Computed values

Q: What does DFT (LDA) give for B1 Si1 Ti3 in Cmcm (6 GPa)?
A: The density of states within about 0.2 eV of the Fermi level is 0.720 states/eV per atom.

Task: estimate the DFT (LDA) result for Au2 Co1 Nb1 in P4/mmm (remark: doubtful).
Answer: volume 15 Å³ per atom

Q: What does HSE06+D3 give for C10H6Se2 in P-1 (0.5 GPa)?
A: The calculated smallest direct gap is 3.131 eV.

Task: estimate the HISS result for C20H16Br2 in P-1 (+0.75% biaxial strain in the (001) plane).
Answer: electron effective mass 1.71 electron masses

Q: What does RPA@r2SCAN give for ZrGaMg2 in I4/mmm?
A: The formation energy is -0.1 eV per atom.

Q: What does SG4 give for F1 La2 N1 Te1 in C2/m (remark: doubtful: it includes the strain energy of another functional's geometry)?
A: The formation energy is -2.3 eV per atom.

Task: estimate the r2SCAN+rVV10 result for ordered SnS0.5Se1.5 in Cm.
Answer: calculated band gap 1.8 eV

Task: estimate the SevenNet-0 (machine-learned potential) result for Hf5 Mn4 Ru1 in P4/mmm.
Answer: bulk modulus 171 GPa